- Pd2Au2Al in I4/mmm: SevenNet-0 (machine-learned potential) wavenumber of the lowest-lying optical phonon at the Brillouin zone centre (negative if imaginary) 57.71 cm^-1